Q: What does rev-vdW-DF2//r2SCAN+rVV10 give for the etch step (*Si)2(*SiBr)SiBr + H2O(g) → (*Si)2SiBr(OH) + *SiHBr (H2O breaking the Si-Si dimer bond) on Si(100)-2×1 with the dangling bond of every dimer atom saturated by one Br (in-plane cell area of 1.18 nm²) (remark: r2SCAN+rVV10 missed its lab check on barriers)?
A: The Ea (from the adsorbed state) is 1.76 eV and the overall activation energy (maximum energy increase from any state to any subsequent state) is 1.76 eV.

Q: What does binary-encounter-Bethe (BEB) theory on G0W0 levels//ωB97X-D3(BJ) give for gaseous AlMe(NEt2) (name: (diethylamido)(methyl)aluminium) (remark: not checked against measurements)?
A: The σ_ion (total, electron impact, 50 eV) is 20.6 Å², the σ_ion (total, electron impact, 70 eV) is 21.4 Å², the σ_ion (total, electron impact, 100 eV) is 20.4 Å², the σ_ion (total, electron impact, 200 eV) is 15.8 Å², the σ_ion (total, electron impact, 500 eV) is 9.08 Å² and the σ_ion (total, electron impact, 1000 eV) is 5.46 Å².

Task: estimate the r2SCAN+rVV10 result for a neutral Te atom on Si's site in 2×1-reconstructed clean Si(001) surface at −1.5% biaxial in-plane strain (surface supercell of 2.29 nm²) (remark: includes a rearrangement of the surface).
Answer: mean Te–host bond length ⟨d⟩ at a site in the outermost atomic layer 2.65 Å, mean Te–host bond length in the third atomic layer (under a dimer row) 2.59 Å and average Te–host bond length, fourth atomic layer, beneath a dimer row 2.78 Å

Q: What does r2SCAN+rVV10 give for wurtzite-type AlN with Y substituting 16.7% of the cations in c-axis-oriented columns (stress-free Al40Y8N48 supercell, coherent polarization reversal via the layered hexagonal structure) (remark: this method missed its lab check; real films switch at far lower fields)?
A: The intrinsic coercive field from the maximum slope of the switching path, forward is 33.2 MV/cm and the backward-switching intrinsic Ec, from the steepest gradient of the energy–polarization path is 33.2 MV/cm.

Task: estimate the HSE06 result for a Nb–N defect pair (Nb_Zr–N_O) in monoclinic ZrO2 (P21/c, monoclinic) (charge +1, spin 1/2, on the O site with 3 Zr at a mean 2.09 Å, about C1 symmetry, nucleus: Nb with 6 O at 1.91 to 2.23 Å and 1 N at 2.02 Å, part of the defect, 2.02 Å from the atom with the most spin) (remark: not checked against measurements; this charge is never the stable one; the sign means little, as η is near 1).
Answer: eQV_zz/h of the ⁹³Nb nucleus 55.2 MHz and asymmetry parameter of the electric-field-gradient (EFG) tensor 0.95

Task: estimate the rev-vdW-DF2 result for an ordered monolayer of the thiol C12H10S (R-SH → RS* + ½ H2, R = biphenyl-4-yl) on unmodified NiAl (110) surface (surface density 3.46 molecules per nm², 2 in each cell).
Answer: average number of bonds between adsorbate and surface, Nb 3.5 per molecule, avg. bond length, adsorbate S to substrate Ni 2.27 Å and avg. bond length, adsorbate S to substrate Al 2.64 Å

Task: estimate the ωB97M-V/SMD//B3LYP-D4 result for the aqueous oxidation of the Si-Si bond of Si(BH3⁻)(SiH3)(OH)-SiH3 (a cluster model of silicon with boron) by peracetic acid (microsolvated by 3 additional waters, 1 mol/L etchant, concerted oxidation) (remark: this method missed its lab check).
Answer: ΔG‡ at 25 °C (maximum rise in G from the reactants or any prior minimum) 94.7 kJ mol⁻¹, base-10 logarithm of the per-bond Eyring rate in s⁻¹ at 25 °C and an etchant concentration of 1 mol L⁻¹ -3.8 and log_10 of the second-order transition-state theory rate constant per bond in M⁻¹ s⁻¹ (25 °C, dilute limit) -3.8

Q: What does r2SCAN give for an O atom (bonded to 2 In and 1 Ga; 3.21 Å from the defect) at an O vacancy (charge 0; the missing O was bonded to 2 In and 1 Ga; nearest metals Zn at 1.5 Å, Ga at 1.8 Å, In at 2.2 Å, In at 2.4 Å and In at 3.7 Å) in amorphous indium gallium zinc oxide with an atomic ratio of In:Ga:Zn = 1:2:1 (remark: such values missed their lab check; a learned potential made the glass)?
A: The ¹⁷O quadrupolar coupling constant C_Q is 6.15 MHz and the EFG tensor asymmetry is 0.06.

Task: estimate the HSE06 result for P21/c Hf0.5Zr0.5O2 co-doped with 6.25% La and 6.25% Gd on the cation sublattice, charge-compensated by vacancies on 3.12% of O sites (unstressed, disorder represented by a single Hf14Zr14La2Gd2O62 quasirandom cell) (remark: not checked against measurements; 4f levels left out).
Answer: computed electronic band gap (counting any defect levels) 5.09 eV

Q: What does LAK on r2SCAN geometries give for Ta-doped α-Ga2O3 (R-3c) with 3.12% of the Ga sites substituted (1.3×10²¹ cm⁻³) (q = 0 dopants in a periodic supercell, undoped-host r2SCAN lattice parameters, 1 site symmetry, scalar-relativistic) (remark: not checked against measurements; another form is close in energy, and other methods may prefer it)?
A: The band centre of the lowest spin-minority Ta d band within the conduction band, measured from the valence band maximum is 5.71 eV, the E_min(Ta d, minority spin, CB) − E_VBM is 5.61 eV, the lowest minority-spin Ta d CB resonance, upper edge above Ev is 5.96 eV, the occupation of the lowest minority-spin Ta d level in the conduction band is 0.0 % and the Ta site-projected fraction of the lowest minority-channel Ta d-like CB state is 65 %.

Task: estimate the HSE06 result for a Si dangling bond (backed by one Ge, one O and one Si) near the interface of HfO2/SiO2 on Si0.5Ge0.5(001) strained to Si (0.4 Å into the Si0.5Ge0.5 from interface 4, the lower (001) face of Si0.5Ge0.5 against SiO2, total charge 0, reaction: Si• + HF → Si-F + H) (remark: one path at one site in one model; not checked against measurements).
Answer: reaction energy for infinitely separated reactants and products -0.28 eV

Q: What does r2SCAN+rVV10//rev-vdW-DF2 give for the dissociation of adsorbed H2 into 2 H adatoms on Si-terminated tetragonal WSi2(112) at an initial H coverage of 9.6 nm⁻² (A = 1.24 nm²) (remark: not checked against measurements; the layer rearranges into a higher form than its reference, and a lower one may exist)?
A: The reaction energy for separately adsorbed reactants and products is -0.02 eV.

Task: estimate the harmonic transition-state theory on r2SCAN+rVV10//rev-vdW-DF2 result for the reaction Al(CH3)3* → Al(CH3)2* + CH3* on Al-terminated γ-TiAl(110) precovered with 8.8 Cl per nm² (1.37 nm² cell) (remark: the same calculation in rev-vdW-DF2 missed its lab check on clean surfaces' barriers; the surface itself rearranges; the layer rearranges into a lower form than its reference; an adsorbed state may be short-lived; the layer has a lower arrangement that the search missed; counts from the reactant's rearranged layer; the search may have missed a lower arrangement of the layer; may include a further rebuilding of the surface; the layer is metastable; the slab's lower magnetic state isn't used).
Answer: log10 of the forward rate coefficient in s⁻¹ at 200 °C 6.6, log10 of the forward rate coefficient in s⁻¹ at 300 °C 7.7 and log10 of the forward rate coefficient in s⁻¹ at 400 °C 8.5

Task: estimate the r2SCAN result for an In atom (bonded to 6 O; 3.43 Å from the defect) at interstitial H (charge +1; as a hydroxyl; nearest metals In at 2.6 Å, Zn at 2.6 Å, In at 2.6 Å, In at 2.7 Å and In at 3.2 Å) in amorphous In-Zn mixed oxide with a molar In-to-Zn ratio of 1:1 (remark: not checked against measurements; a learned potential made the glass; without the cell's charged background, about 0.2 eV higher per unit of positive charge; with the core hole its sign may differ).
Answer: initial-state contribution to the In 1s binding energy shift from the average over In atoms in the defect-free film 0.06 eV and In 1s BE shift (initial state only, same atom, defective minus pristine) 0.40 eV

Q: What does ωB97M-V/SMD//B3LYP-D4 give for OH⁻ attack on the Ge-Ge bond of Ge(OH)-Ge in water, at a corner site of a ten-atom Ge cluster capped with H that models a Ge(111) surface (3 additional explicit water molecules, 1 M etchant, direct pathway without adduct formation) (remark: this method missed its lab check)?
A: The reactant complex (RC) electronic energy relative to infinitely separated reactants is -56.3 kJ mol⁻¹, the electronic energy of intermediate IM (target bond cleaved, entering group bonded to the central atom) measured from the separated-reactant limit is -14.9 kJ mol⁻¹, the electronic energy ΔE of the second TS (transfer of H) measured from the separated reactants is 42.0 kJ mol⁻¹ and the electronic energy of the post-reactive complex measured from the reactants at infinite separation is -30.3 kJ mol⁻¹.

Task: estimate the HSE06 at r2SCAN's lattice result for a P–Hf defect pair (P_Ge–Hf_Ge) in α-quartz GeO2 (charge +1, C1 symmetry, local vibrational mode: the 2nd highest of 9, mainly a stretch of O-P) (remark: its lab check passed, but had no case like this).
Answer: harmonic vibrational frequency 1116 cm⁻¹